DFT results

r2SCAN+U gives Fe13O15 (P-1, triclinic) a second-order elastic constant C11 of 249 GPa, a second-order elastic constant C12 of 110 GPa, a second-order elastic constant C13 of 109 GPa, a second-order elastic constant C22 of 241 GPa, a second-order elastic constant C23 of 111 GPa and a second-order elastic constant C33 of 245 GPa.

DFT (r2SCAN) predicts that NiAs-type IrSn has an average atomic basin volume of iridium from Bader analysis of 21.7 Å^3 and an average atomic basin volume of tin from Bader analysis of 17.2 Å^3.

DFT (r2SCAN) gives Ba(H2PO4)2 (Pccn) a H–O nearest-neighbor distance of 1.00 angstrom, a P–O nearest-neighbor distance of 1.50 angstrom and a Ba–O nearest-neighbor distance of 2.67 angstrom.

DFT (r2SCAN) gives Cu(HSO4)2 (P21/c, monoclinic) a hole effective mass along [010] of 2.3 m₀, a hole effective mass at 13° from [101] of 2.7 m₀ and a hole effective mass at 18° from [10−1] of 12 m₀.

DFT (r2SCAN) gives TiNi6Zn (P4/mmm, tetragonal) a Zn quadrupolar coupling magnitude of 2.25 MHz and a highest pure quadrupole resonance frequency of zinc of 0.674 MHz.

DFT (r2SCAN) predicts that Li2PbO3 (C2/c, monoclinic) has a ΔE_hull of 9 meV per atom, an atomization energy per atom of 3.99 eV/atom, a density ρ of 6.88 g/cm³ and a DFT+SOC formation energy of -1.535 eV/atom.

DFT (r2SCAN) predicts that Rb2Li2SnO4 (C2/m, monoclinic) has a ΔE_hull of 18 meV per atom, an atomization energy per atom of 3.97 eV/atom, a density ρ of 4.99 g/cm³ and a DFT+SOC formation energy of -1.827 eV/atom.

DFT (r2SCAN) gives ScCr6Ge6 (Amm2, orthorhombic) a shortest Cr–Cr bond length of 2.52 angstrom, a Cr–Ge nearest-neighbor distance of 2.54 angstrom, a shortest Ge–Ge bond length of 2.61 angstrom and a Sc–Ge nearest-neighbor distance of 2.82 angstrom.

hybrid DFT (HSE06) predicts that Na4Pm3PuS8 (R-3m, rhombohedral) (remark: 4f levels left out) has a computed band-gap energy of 2.3 eV.

DFT (r2SCAN) gives Sc3Zn (Imma, orthorhombic) a Curie temperature TC of 58 K, a magnetic ordering temperature in the mean-field approximation of 83 K, a TCW of 83 K and a bandwidth of spin-wave excitations of 251 meV.

r2SCAN+rVV10 predicts that ZrTeSeS (P21/m) has a Drude plasma energy ħΩ_p of 0.81 eV, a √⟨v_F²⟩ of 3.24 ×10⁵ m/s, an interconnect figure of merit ρλ of 295 ×10⁻¹⁶ Ω m², a min. plasma freq. of 0.34 eV, a maximum plasma frequency of 1.18 eV and a resistivity × MFP along the best axis of 202 ×10⁻¹⁶ Ω m².

DFT (r2SCAN) predicts that HoHSe (P-6m2, hexagonal) has a bulk modulus of 92 GPa.

DFT (r2SCAN) gives Ni9ZnSn2 (P4/mmm) a DOS at the Fermi level (SOC included) of 0.63 per eV per atom.

DFT (r2SCAN) gives SrNiCuGe (R3m, rhombohedral) a number of electrons in occupied 3d states per Ni atom of 9.0, a nickel 3d band centre (filled states only, Fermi level at zero) of -1.74 eV, a number of electrons in occupied 3d states per Cu atom of 9.8, a copper 3d band centre (filled states only, Fermi level at zero) of -3.43 eV, a number of electrons in occupied 4s states per Ge atom of 1.5 and a germanium 4s band centre (filled states only, Fermi level at zero) of -9.29 eV.

DFT (r2SCAN) gives Ta5Sb (Cmmm) a computed SOC-corrected band gap of 0.00 eV.

r2SCAN+U+rVV10 predicts that GeV2I6 (C2/m, monoclinic) has an average atomic basin volume of germanium from Bader analysis of 18.8 Å^3, an average atomic basin volume of vanadium from Bader analysis of 13.5 Å^3 and an average atomic basin volume of iodine from Bader analysis of 42.9 Å^3.

When ZnSe (F-43m) is measured, the cohesive energy is 119.2 kcal/mol (atomization energy per formula unit). When ZnSe (zincblende, F-43m) is measured, the density is 5.27 g/cm³. DFT (r2SCAN) gives ZnSe (P42/mnm, tetragonal) a ΔE_hull of 53 meV per atom, an atomization energy per atom of 2.80 eV/atom and a density ρ of 5.01 g/cm³.

r2SCAN+U shifted to the HSE06 gap predicts that BaYMnO4 (Pnma, orthorhombic) has a direct absorption onset at α = 10 μm⁻¹ of 1.99 eV, a linear absorption coefficient (direct transitions, 589 nm) of 23 per μm and a η_max of an ideal 0.5 μm thick solar cell (direct transitions only) of 22.1 %.

DFT (r2SCAN) predicts that Ni2TiSn (P63/mmc) has an unscreened Drude plasma energy of 3.00 eV, an unscreened plasma energy (minimum over polarisation directions) of 2.24 eV, a lowest plasmon energy of 14.98 eV, a solar absorptance of an opaque sample of 46 %, a luminous transmittance of a 10 nm thick film of 17 % and an energy width ΔE of the hyperbolic window of 0.00 eV.

DFT (r2SCAN) predicts that TiMnIrSi (F-43m) has a number of electrons in occupied 3d states per Ti atom of 2.9, a titanium 3d band centre (filled states only, valence band top at zero) of -3.00 eV, a number of electrons in occupied 3d states per Mn atom of 6.2, a manganese 3d band centre (filled states only, valence band top at zero) of -1.44 eV, a number of electrons in occupied 5d states per Ir atom of 8.0 and an iridium 5d band centre (filled states only, valence band top at zero) of -4.26 eV.

DFT (r2SCAN) gives Hf2TiRu3 (P4/mmm, tetragonal) a principal EFG component Vzz at the Ti site of -0.49 ×10²¹ V/m², a quadrupole asymmetry parameter for titanium of 0.00, a Ti quadrupolar coupling magnitude of 2.90 MHz and a highest pure quadrupole resonance frequency of titanium of 0.621 MHz.

r2SCAN+rVV10 predicts that C44H32 (P-1) has a number of electrons in occupied 2p states per C atom of 3.1, a carbon 2p band centre (filled states only, valence band top at zero) of -6.07 eV, a number of electrons in occupied 1s states per H atom of 0.7 and a hydrogen 1s band centre (filled states only, valence band top at zero) of -5.89 eV.

DFT (r2SCAN) gives Pt4Cu15Au (P4/mmm, tetragonal) a shortest Cu–Cu bond length of 2.60 angstrom, a Pt–Cu nearest-neighbor distance of 2.60 angstrom and a Cu–Au nearest-neighbor distance of 2.61 angstrom.

DFT (r2SCAN) predicts that CuGaCl4 (Pna21) has a Ga–Cl nearest-neighbor distance of 2.19 angstrom and a Cu–Cl nearest-neighbor distance of 2.31 angstrom.